DFT results

* B4N4H3F3 (space group R3), wavelength: 532: crystal optics for second-harmonic generation (r2SCAN+rVV10's bands, shifted to HSE06's gap) walk-off of the best phase-matched direction at 532 nm 12.9 degrees, birefringence at 532 nm 0.265, shortest phase-matched harmonic 205 nm